MoBr4 + SiI3 → MoBr3 + SiBrI3 reaction with all species adsorbed on Si-terminated Mo3Si(110) | harmonic transition-state theory on rev-vdW-DF2 (remark: this method missed its lab check on barriers) | 200 °C forward rate constant per site at unit coverages, log10(k/s⁻¹): 1.4 | 300 °C forward rate constant per site at unit coverages, log10(k/s⁻¹): 3.4 | 400 °C forward rate constant per site at unit coverages, log10(k/s⁻¹): 4.7 | log10 of the reverse rate constant in s⁻¹ at 300 °C, per site at unit coverages: 1.3
the reaction Al(C2H5)F2* → AlF2* + C2H5* on Al/Ir-terminated IrAl(110) | harmonic transition-state theory on r²SCAN+rVV10//rev-vdW-DF2 (remark: the same calculation in rev-vdW-DF2 missed its lab check on barriers; the saddle has no imaginary mode on a rigid slab; an earlier saddle may be higher) | log10(k1/s⁻¹), forward step, T = 200 °C: 11.7 | log10(k1/s⁻¹), forward step, T = 300 °C: 11.8 | log10(k1/s⁻¹), forward step, T = 400 °C: 11.9 | log10 of the reverse rate constant in s⁻¹ at 300 °C, per site at unit coverages: 9.3 | log₁₀ of the surface reaction probability per collision from the gas phase at 300 °C: 0.0
reaction Ni(dmap)* + O* → Ni(CH3N(CH3)CH2C(CH3)O)* + OH* on Ni(111), dmap: 1-dimethylamino-2-propoxide | harmonic transition-state theory on optB88-vdW//rev-vdW-DF2 (remark: the same calculation in rev-vdW-DF2 missed its lab check on barriers) | 200 °C forward rate constant per site at unit coverages, log10(k/s⁻¹): 2.1 | 300 °C forward rate constant per site at unit coverages, log10(k/s⁻¹): 4.1 | 400 °C forward rate constant per site at unit coverages, log10(k/s⁻¹): 5.5 | log10 of the reverse rate constant in s⁻¹ at 300 °C, per site at unit coverages: 5.3
reaction SiH* → H* + Si* on Si/Ti-terminated C54-TiSi2(131) (axes a < b < c) | harmonic transition-state theory on RPBE//rev-vdW-DF2 | log10(k1/s⁻¹), forward step, T = 200 °C: 11.6 | log10(k1/s⁻¹), forward step, T = 300 °C: 11.9 | log10(k1/s⁻¹), forward step, T = 400 °C: 12.1 | log10 of the reverse rate constant in s⁻¹ at 300 °C, per site at unit coverages: 11.4
reaction Ru(cyclo[C(CH2CH3)CCHCHCH])(EtCp)* → Ru(EtCp)* + cyclo[C(CH2CH3)CCHCHCH]* on Ru(10-15) | harmonic transition-state theory on r²SCAN+rVV10//rev-vdW-DF2 (remark: the same calculation in rev-vdW-DF2 missed its lab check on barriers; the barrier may be too low, as DFT didn't follow the whole path) | log10(k1/s⁻¹), forward step, T = 200 °C: 1.2 | log10(k1/s⁻¹), forward step, T = 300 °C: 3.1 | log10(k1/s⁻¹), forward step, T = 400 °C: 4.5 | log10 of the reverse rate constant in s⁻¹ at 300 °C, per site at unit coverages: -1.3
decomposition of surface-bound Si3H8 to surface-bound SiH3SiH2 and SiH3 on silicon-terminated CoSi2(111) | harmonic transition-state theory on rev-vdW-DF2 (remark: this method missed its lab check on barriers; an adsorbed state has a lower form, perhaps behind a barrier) | log10(k1/s⁻¹), forward step, T = 200 °C: 4.1 | log10(k1/s⁻¹), forward step, T = 300 °C: 5.4 | log10(k1/s⁻¹), forward step, T = 400 °C: 6.4
SiClOH* → OH* + SiCl* on Si-terminated tetragonal WSi2(112) | harmonic transition-state theory on r²SCAN+rVV10//rev-vdW-DF2 (remark: the same calculation in rev-vdW-DF2 missed its lab check on barriers) | log10(k1/s⁻¹), forward step, T = 200 °C: 7.7 | log10(k1/s⁻¹), forward step, T = 300 °C: 8.5 | log10(k1/s⁻¹), forward step, T = 400 °C: 9.1
decomposition of surface-bound SiH2Cl to surface-bound SiH2 and chlorine adatom on W(110) | harmonic transition-state theory on RPBE//rev-vdW-DF2 | log10(k1/s⁻¹), forward step, T = 200 °C: 7.5 | log10(k1/s⁻¹), forward step, T = 300 °C: 8.4 | log10(k1/s⁻¹), forward step, T = 400 °C: 9.1 | log10 of the reverse rate constant in s⁻¹ at 300 °C, per site at unit coverages: 3.4
cyclo[CH(O)CHCH2CH2CHCH]* + O* → cyclo[CH(O)CHCH2CHCHCH]* + OH* on Ir(111) | harmonic transition-state theory on rev-vdW-DF2 (remark: this method missed its lab check on barriers; a lower path, on which other bonds change too, may exist) | 200 °C forward rate constant per site at unit coverages, log10(k/s⁻¹): 1.5 | 300 °C forward rate constant per site at unit coverages, log10(k/s⁻¹): 3.6 | 400 °C forward rate constant per site at unit coverages, log10(k/s⁻¹): 5.1 | log10 of the reverse rate constant in s⁻¹ at 300 °C, per site at unit coverages: -0.5
dissociation of H from adsorbed SiH2OC(CH3)(CHC(CH3)(O)), leaving SiHOC(CH3)(CHC(CH3)(O))* with H* also adsorbed, on the Si-terminated (111) facet of NiSi2 | harmonic transition-state theory on optB88-vdW//rev-vdW-DF2 (remark: the same calculation in rev-vdW-DF2 missed its lab check on barriers) | log10(k1/s⁻¹), forward step, T = 200 °C: 6.8 | log10(k1/s⁻¹), forward step, T = 300 °C: 7.8 | log10(k1/s⁻¹), forward step, T = 400 °C: 8.6 | log10 of the reverse rate constant in s⁻¹ at 300 °C, per site at unit coverages: 6.8
the reaction NH3* → NH2* + H* on Cu(111) | harmonic transition-state theory on RPBE//rev-vdW-DF2 | log10(k1/s⁻¹), forward step, T = 200 °C: -4.1 | log10(k1/s⁻¹), forward step, T = 300 °C: -1.2 | log10(k1/s⁻¹), forward step, T = 400 °C: 0.9 | log10 of the reverse rate constant in s⁻¹ at 300 °C, per site at unit coverages: 5.2 | log₁₀ of the surface reaction probability per collision from the gas phase at 300 °C: -14.9
MoCl5* dissociation to MoCl4* + Cl* on O/Mo(110) with 6.2 O atoms/nm², surface cell area 1.12 nm² | harmonic transition-state theory on rev-vdW-DF2 (remark: this method missed its lab check on clean surfaces' barriers; the layer rearranges into a higher form than its reference, and a lower one may exist; it may split as it lands; the saddle has no imaginary mode on a rigid slab; may be too fast, as any rise to the separated fragments isn't counted) | log10(k1/s⁻¹), forward step, T = 200 °C: 11.9 | log10(k1/s⁻¹), forward step, T = 300 °C: 12.0 | log10(k1/s⁻¹), forward step, T = 400 °C: 12.1
formation of Mo(NH)I* and I* from Mo(NH)I2* on the Mo/N-terminated β-Mo2N(001) slab | harmonic transition-state theory on RPBE//rev-vdW-DF2 (remark: the program warned about an electronic state) | log10(k1/s⁻¹), forward step, T = 200 °C: 11.6 | log10(k1/s⁻¹), forward step, T = 300 °C: 11.8 | log10(k1/s⁻¹), forward step, T = 400 °C: 11.8 | log10 of the reverse rate constant in s⁻¹ at 300 °C, per site at unit coverages: 7.0
the reaction CH3CH(OH)CH2NCH2* → CH3CH(O)CH2NCH2* + H* on Ni-terminated δ-Ni2Si(100) (axes b < a < c) | harmonic transition-state theory on RPBE//rev-vdW-DF2 | log10(k1/s⁻¹), forward step, T = 200 °C: 0.6 | log10(k1/s⁻¹), forward step, T = 300 °C: 2.5 | log10(k1/s⁻¹), forward step, T = 400 °C: 3.9 | log10 of the reverse rate constant in s⁻¹ at 300 °C, per site at unit coverages: -0.6 | log₁₀ of the surface reaction probability per collision from the gas phase at 300 °C: -9.7
decomposition of surface-bound RuF2 to RuF* and F* on Ru/Si-terminated CsCl-type RuSi (110) | harmonic transition-state theory on optB88-vdW//rev-vdW-DF2 (remark: the same calculation in rev-vdW-DF2 missed its lab check on barriers) | log10(k1/s⁻¹), forward step, T = 200 °C: 9.5 | log10(k1/s⁻¹), forward step, T = 300 °C: 10.2 | log10(k1/s⁻¹), forward step, T = 400 °C: 10.7 | log10 of the reverse rate constant in s⁻¹ at 300 °C, per site at unit coverages: 1.9
the reaction Ti(CH3C(CH3)O)* → Ti* + CH3C(CH3)O* on N/Ti-terminated TiN(100) | harmonic transition-state theory on rev-vdW-DF2 (remark: this method missed its lab check on barriers) | log10(k1/s⁻¹), forward step, T = 200 °C: -4.8 | log10(k1/s⁻¹), forward step, T = 300 °C: -1.5 | log10(k1/s⁻¹), forward step, T = 400 °C: 0.6 | log10 of the reverse rate constant in s⁻¹ at 300 °C, per site at unit coverages: 13.1
reaction Al(C2H5)2(Cp)* → Al(C2H5)(Cp)* + C2H5* on Al/Co-terminated CoAl(110) | harmonic transition-state theory on r²SCAN+rVV10//rev-vdW-DF2 (remark: the same calculation in rev-vdW-DF2 missed its lab check on barriers; the program warned about an electronic state; the slab's lower magnetic state isn't used) | log10(k1/s⁻¹), forward step, T = 200 °C: 13.0 | log10(k1/s⁻¹), forward step, T = 300 °C: 12.9 | log10(k1/s⁻¹), forward step, T = 400 °C: 12.9 | log10 of the reverse rate constant in s⁻¹ at 300 °C, per site at unit coverages: 8.2 | log₁₀ of the surface reaction probability per collision from the gas phase at 300 °C: 0.0
CH3NC(CH3)NCH2* fragmentation step giving CH3CNCH3* + CH2N* on a θ-CuAl2(001) slab terminated by Al | harmonic transition-state theory on RPBE//rev-vdW-DF2 | log10(k1/s⁻¹), forward step, T = 200 °C: 2.1 | log10(k1/s⁻¹), forward step, T = 300 °C: 3.9 | log10(k1/s⁻¹), forward step, T = 400 °C: 5.2 | log10 of the reverse rate constant in s⁻¹ at 300 °C, per site at unit coverages: 3.6 | log₁₀ of the surface reaction probability per collision from the gas phase at 300 °C: 0.0
Pt(PF3)2* → Pt(PF3)* + PF3* step on the Si-terminated PtSi(011) surface, indexed with b < a < c | harmonic transition-state theory on optB88-vdW//rev-vdW-DF2 (remark: the same calculation in rev-vdW-DF2 missed its lab check on barriers) | log10(k1/s⁻¹), forward step, T = 200 °C: 4.1 | log10(k1/s⁻¹), forward step, T = 300 °C: 5.6 | log10(k1/s⁻¹), forward step, T = 400 °C: 6.7 | log10 of the reverse rate constant in s⁻¹ at 300 °C, per site at unit coverages: 11.4
the reaction SiH3I* → SiH3* + I* on Si-terminated TiSi(210) (axes b < c < a) | harmonic transition-state theory on r²SCAN+rVV10//rev-vdW-DF2 (remark: the same calculation in rev-vdW-DF2 missed its lab check on barriers; it probably has a faster way to split) | log10(k1/s⁻¹), forward step, T = 200 °C: 12.3 | log10(k1/s⁻¹), forward step, T = 300 °C: 12.3 | log10(k1/s⁻¹), forward step, T = 400 °C: 12.3 | log10 of the reverse rate constant in s⁻¹ at 300 °C, per site at unit coverages: 11.4 | log₁₀ of the surface reaction probability per collision from the gas phase at 300 °C: 0.0
CH3CHCH2* → CH3CHCH* + H* on the Si-terminated TaSi2(10-12) surface | harmonic transition-state theory on optB88-vdW//rev-vdW-DF2 (remark: the same calculation in rev-vdW-DF2 missed its lab check on barriers) | log10(k1/s⁻¹), forward step, T = 200 °C: 6.3 | log10(k1/s⁻¹), forward step, T = 300 °C: 7.5 | log10(k1/s⁻¹), forward step, T = 400 °C: 8.4 | log10 of the reverse rate constant in s⁻¹ at 300 °C, per site at unit coverages: 4.9 | log₁₀ of the surface reaction probability per collision from the gas phase at 300 °C: -2.2
the reaction Si2Cl6* → SiCl2SiCl3* + Cl* on Co/Si-terminated CoSi(100) | harmonic transition-state theory on optB88-vdW//rev-vdW-DF2 (remark: the same calculation in rev-vdW-DF2 missed its lab check on barriers) | log10(k1/s⁻¹), forward step, T = 200 °C: 11.8 | log10(k1/s⁻¹), forward step, T = 300 °C: 12.0 | log10(k1/s⁻¹), forward step, T = 400 °C: 12.1 | log₁₀ of the surface reaction probability per collision from the gas phase at 300 °C: 0.0
CH3C(CH2)CH3(ads) → CH3C(CH)CH3(ads) + H(ads) on Al-terminated γ-TiAl(110) | harmonic transition-state theory on optB88-vdW//rev-vdW-DF2 (remark: the same calculation in rev-vdW-DF2 missed its lab check on barriers) | log10(k1/s⁻¹), forward step, T = 200 °C: 3.9 | log10(k1/s⁻¹), forward step, T = 300 °C: 5.2 | log10(k1/s⁻¹), forward step, T = 400 °C: 6.1 | log10 of the reverse rate constant in s⁻¹ at 300 °C, per site at unit coverages: 3.6 | log₁₀ of the surface reaction probability per collision from the gas phase at 300 °C: -6.0
the reaction CO* → C* + O* on Si-terminated Mo5Si3(110) | harmonic transition-state theory on rev-vdW-DF2 (remark: this method missed its lab check on barriers; the surface itself rearranges; a much lower path may exist) | log10(k1/s⁻¹), forward step, T = 200 °C: -8.4 | log10(k1/s⁻¹), forward step, T = 300 °C: -4.9 | log10(k1/s⁻¹), forward step, T = 400 °C: -2.4 | log10 of the reverse rate constant in s⁻¹ at 300 °C, per site at unit coverages: -5.3 | log₁₀ of the surface reaction probability per collision from the gas phase at 300 °C: -6.8
reaction Ta(N(CH3)2)2(NH)* → Ta(HN(CH3)2)(N(CH3)2)N* on N-terminated ε-TaN(10-11) | harmonic transition-state theory on optB88-vdW//rev-vdW-DF2 (remark: the same calculation in rev-vdW-DF2 missed its lab check on barriers) | log10(k1/s⁻¹), forward step, T = 200 °C: -3.7 | log10(k1/s⁻¹), forward step, T = 300 °C: -0.7 | log10(k1/s⁻¹), forward step, T = 400 °C: 1.3 | log10 of the reverse rate constant in s⁻¹ at 300 °C: 5.0
decomposition of surface-bound Nb(CH2)(CH3) to surface-bound Nb(CH3) and CH2 on silicon-terminated NbSi2(10-12) | harmonic transition-state theory on r²SCAN+rVV10//rev-vdW-DF2 (remark: the same calculation in rev-vdW-DF2 missed its lab check on barriers) | log10(k1/s⁻¹), forward step, T = 200 °C: 3.3 | log10(k1/s⁻¹), forward step, T = 300 °C: 4.9 | log10(k1/s⁻¹), forward step, T = 400 °C: 6.1 | log10 of the reverse rate constant in s⁻¹ at 300 °C, per site at unit coverages: 4.5
the reaction SiI2N(C(CH3)(NCH3))(CH3)* → SiIN(C(CH3)(NCH3))(CH3)* + I* on Si-terminated IrSi(011) (axes b < a < c) | harmonic transition-state theory on rev-vdW-DF2 (remark: this method missed its lab check on barriers; no saddle, as the path falls straight to the products) | log10(k1/s⁻¹), forward step, T = 200 °C: 11.2 | log10(k1/s⁻¹), forward step, T = 300 °C: 11.3 | log10(k1/s⁻¹), forward step, T = 400 °C: 11.4 | log10 of the reverse rate constant in s⁻¹ at 300 °C, per site at unit coverages: 4.6
decomposition of SiH3N(CH3)2* to SiH2N(CH3)2* + H* over Ni/Si-terminated NiSi(111) in the presence of coadsorbed CH2CHCH2 (1.7 nm⁻²), surface cell area 1.16 nm² | harmonic transition-state theory on rev-vdW-DF2 (remark: this method missed its lab check on clean surfaces' barriers; an adsorbed state may be short-lived; may be too fast, as any rise to the separated fragments isn't counted) | log10(k1/s⁻¹), forward step, T = 200 °C: 13.0 | log10(k1/s⁻¹), forward step, T = 300 °C: 13.1 | log10(k1/s⁻¹), forward step, T = 400 °C: 13.1
reaction Si3H8* → SiH3SiH2* + SiH3* on Si-terminated MnP-type RhSi(011) (axes b < a < c) | harmonic transition-state theory on RPBE//rev-vdW-DF2 (remark: it probably has a faster way to split; only an estimate, as no saddle converged; the reactant is unbound in this method, so this means little) | log10(k1/s⁻¹), forward step, T = 200 °C: 5.7 | log10(k1/s⁻¹), forward step, T = 300 °C: 7.1 | log10(k1/s⁻¹), forward step, T = 400 °C: 8.2
decomposition of surface-bound Al(CH3)F to surface-bound AlF and CH3 on aluminum-terminated Al3Ti(110) | harmonic transition-state theory on RPBE//rev-vdW-DF2 | log10(k1/s⁻¹), forward step, T = 200 °C: 6.9 | log10(k1/s⁻¹), forward step, T = 300 °C: 7.9 | log10(k1/s⁻¹), forward step, T = 400 °C: 8.6 | log10 of the reverse rate constant in s⁻¹ at 300 °C, per site at unit coverages: 11.9
CCHCHCHCHC + O → CCHCHCCHC + OH reaction with all species adsorbed on Rh(111) | harmonic transition-state theory on r²SCAN+rVV10//rev-vdW-DF2 (remark: the same calculation in rev-vdW-DF2 missed its lab check on barriers; the slab's lower magnetic state isn't used) | 200 °C forward rate constant per site at unit coverages, log10(k/s⁻¹): -0.8 | 300 °C forward rate constant per site at unit coverages, log10(k/s⁻¹): 1.8 | 400 °C forward rate constant per site at unit coverages, log10(k/s⁻¹): 3.6 | log10 of the reverse rate constant in s⁻¹ at 300 °C, per site at unit coverages: 3.9
surface reaction AlBr_ad → Al_ad + Br_ad on the Al termination of Al3Ta(110) | harmonic transition-state theory on optB88-vdW//rev-vdW-DF2 (remark: the same calculation in rev-vdW-DF2 missed its lab check on barriers; the surface itself rearranges; the saddle is mainly another motion than the bond's breaking) | log10(k1/s⁻¹), forward step, T = 200 °C: 11.3 | log10(k1/s⁻¹), forward step, T = 300 °C: 11.5 | log10(k1/s⁻¹), forward step, T = 400 °C: 11.7